Calculated properties

- Si-Si bond of SiH-Si at a corner of an H-terminated ten-atom silicon cluster (a (111) surface model), oxidized by H₂O₂ in the presence of HCl in water, 3 additional explicit water molecules, 1 M preassociated etchant, single-step oxidation: ωB97M-V/SMD//B3LYP-D4 (remark: this method missed its lab check; the change with temperature is unreliable) Gibbs free energy of activation ΔG‡ at 80 °C for the greatest climb from the reactants or any previously reached minimum 142.1 kJ mol⁻¹, log₁₀(k_TST/s⁻¹) per bond (80 °C, [preassociated etchant] = 1 M) -8.2
- interstitial H near the Al₂O₃/In-terminated InP(001) interface, 9.1 Å into the InP from interface 1, the upper cation-terminated (001) face of InP against Al2O3, bonded to 1 P at charge +1, bonded to 1 In at charge -1: TASK (remark: one site in one model; a metastable level in HSE06; the same calculation in HSE06 missed its lab check) (+1/0) charge transition level above the VBM of InP 1.45 eV
- WC [P-6m2], free-standing 1.59 nm diameter [0001] nanowire, 54 atoms per repeat, as W27C27: DFT-r2SCAN N_broken/N_bulk for bonds no longer than 2.64 Å in the ideal cut 11 %, ratio of undercoordinated to total atoms Nuc/N_tot for the ideal bulk truncation 33 %
- α-Al2O3 [R-3c], La on Al's site next to interstitial Cu, charge +3, spin 1, about C1 symmetry, nucleus: Al with 6 O at 1.80 to 1.98 Å and 1 Cu at 2.27 Å, 2.27 Å from the atom with the most spin: r2SCAN on HSE06 geometries ²⁷Al nuclear quadrupole coupling constant (NQCC) -1.08 MHz, net spin within the atom's Voronoi cell -0.005 electrons
- one H2 molecule on free-standing monolayer 1H-MoTe2 with one Te vacancy in the upper face, dissociated and chemisorbed: HSE06-D3(BJ) on r2SCAN+rVV10 geometries (remark: one such state, which may not be the lowest) computed Γ-point band gap (62-atom sheet supercell) 1.13 eV
- reaction Ni(CH2CHCH2)(Cp)* → Ni(CH2CHCH2)* + (Cp)* on Si-terminated NiSi2(111) precovered with 7.8 Cl per nm², lateral cell area: 1.15 nm²: rev-vdW-DF2 (remark: this method missed its lab check on clean surfaces' barriers; the surface itself rearranges; the layer rearranges into a higher form than its reference, and a lower one may exist; DFT didn't follow the whole path; it binds differently on the clean surface; the clean surface's value is doubtful) transition-state destabilization relative to the clean surface, both energies referenced to the gas (positive = less stable) 3.24 eV
- bimolecular gas-phase insertion step SiHCl + SiH₂I₂ → SiH₂ISiHClI: transition-state theory with Eckart tunneling on PW6B95-D3(BJ)//ωB97X-D3(BJ) (remark: the same calculation in ωB97M-V missed its lab check on rates; overstated, as the saddle lies below the reactants; may be far slower at low pressure) log10 k at 100 °C (high-pressure limit, k in cm³ molecule⁻¹ s⁻¹) -10.9, log10 k at 200 °C (high-pressure limit, k in cm³ molecule⁻¹ s⁻¹) -11.7, log10 k at 300 °C (high-pressure limit, k in cm³ molecule⁻¹ s⁻¹) -12.1, log10 k at 400 °C (high-pressure limit, k in cm³ molecule⁻¹ s⁻¹) -12.4
- amorphous In-Ga oxide (In:Ga = 2:1), O atom (bonded to 3 In and 1 Ga; 3.87 Å from the defect) at interstitial H (charge +1; as a hydroxyl; nearest metals In at 2.6 Å, In at 2.8 Å, In at 2.8 Å, Ga at 3.3 Å and In at 3.6 Å): HSE06 on r2SCAN geometries (remark: such values missed their lab check; a learned potential made the glass; the sign means little, as η is near 1) NQCC C_Q for ¹⁷O -3.52 MHz